Si(OEt)4 adsorbed on amorphous SiO2 with 4.1 Si-CH3 per nm², molecularly adsorbed at 0.69 per nm²; HSE06-D3//r2SCAN+rVV10 (remark: not checked against measurements; one small patch, and a learned potential made the glass); adsorption energy (negative if bound): -0.89 eV
cyclo[CH(CH(CH3)2)CH2CH2CH(CH3)CH2CH2] adsorbed on Ru(10-15); rev-vdW-DF2 (remark: this method missed its lab check); adsorption energy (negative if bound): -1.31 eV; formation energy (against CH4(g) and H2(g)): 4.92 eV
AlH₂(CH₂CHCH₂)/CoAl(110) with mixed Al/Co termination; RPBE//rev-vdW-DF2 (remark: the same calculation in rev-vdW-DF2 missed its lab check; some starts fell apart, so it may be short-lived); adsorption energy (negative if bound): -2.78 eV; formation energy (against Al(s), CH4(g) and H2(g)): 1.57 eV
CO2 adsorbed on Rh(211) precovered with 15.0 O per nm², 1.07 nm² cell; RPBE//rev-vdW-DF2 (remark: the same calculation in rev-vdW-DF2 missed its lab check on clean surfaces; the surface itself rearranges; the search may have missed a lower arrangement of the layer); adsorption energy (negative if bound): 0.09 eV
MoF6 adsorbed on hydroxylated α-Al2O3(0001), with 15.3 bridging OH per nm², coverage 0.73 per nm², intact; RPA+rSE@PBEsol//r2SCAN+rVV10 (remark: not checked against measurements; probably bound too strongly, as single excitations are large; a bond of the surface opens); adsorption energy (negative if bound): -0.73 eV
HF adsorbed on hydroxylated MgO(111), with 13.1 bridging OH per nm², molecularly adsorbed at 1.09 per nm²; ωB97M-V//r2SCAN+rVV10 (remark: not checked against measurements; at best metastable, as a reacted form is lower in r2SCAN+rVV10); adsorption energy (negative if bound): -0.77 eV
F_ad on the N/Ti-terminated (100) facet of TiN; rev-vdW-DF2 (remark: this method missed its lab check); adsorption energy (negative if bound): -5.52 eV; formation energy (against HF(g) and H2(g)): -1.63 eV
MgCp2 adsorbed on Si(100)-(2×1), with one H on each dimer atom, molecularly adsorbed at 0.85 per nm²; ωB97M-V//r2SCAN+rVV10 (remark: not checked against measurements); adsorption energy (negative if bound): -0.60 eV
pyridine adsorbed on bare anatase TiO2(101), molecularly adsorbed at 0.86 per nm²; rev-vdW-DF2//r2SCAN+rVV10; adsorption energy (negative if bound): -1.19 eV
WCl₅ adsorbed on the clean RuAl(110) surface, molecularly adsorbed at 1.00 per nm²; r2SCAN+rVV10 (remark: this method missed its lab check; at best metastable, as a reacted form is lower in r2SCAN+rVV10); adsorption energy (negative if bound): -4.52 eV
O₃ on fluorinated monoclinic ZrO₂(1̄11) with 18.0 F/nm², molecularly adsorbed at 0.75 per nm²; RPBE-D3//r2SCAN+rVV10 (remark: not checked against measurements; the surface is metastable, as it has a lower form); adsorption energy (negative if bound): -0.07 eV
OH adsorbed on the clean GaN(101̄0) surface, molecularly adsorbed at 1.01 per nm²; r2SCAN+rVV10 (remark: not checked against measurements); adsorption energy (negative if bound): -2.91 eV
TiBr₄ adsorbed on bare TiSi₂(001), Strukturbericht type C54, molecularly adsorbed at 0.64 per nm²; r2SCAN+rVV10 (remark: not checked against measurements; partly dissociated, with a bond stretched by over 18%; the thin slab distorts; the surface is metastable, as it has a lower form); adsorption energy (negative if bound): -4.80 eV
iPrOH adsorbed on bare β-Ga2O3(010), molecularly adsorbed at 0.73 per nm²; HSE06-D3//r2SCAN+rVV10 (remark: the surface is metastable, as it has a lower form); adsorption energy (negative if bound): -2.03 eV
Hf(NMe2)4 adsorbed on hydroxylated rutile SnO2(110), with 4.7 terminal OH and 4.7 bridging OH per nm², molecularly adsorbed at 0.78 per nm²; r2SCAN+rVV10 (remark: not checked against measurements; the gap nearly closes, so it's sensitive to the cell and method; depends on the slab's thickness; at best metastable, as a reacted form is lower in r2SCAN+rVV10); adsorption energy (negative if bound): -1.01 eV
Al(CH3CH(CH2)CH3)3 adsorbed on Al/Ni-terminated NiAl(110); r2SCAN+rVV10//rev-vdW-DF2 (remark: the same calculation in rev-vdW-DF2 missed its lab check; some starts fell apart, so it may be short-lived); adsorption energy (negative if bound): -1.38 eV; formation energy (against Al(s), CH4(g) and H2(g)): 7.39 eV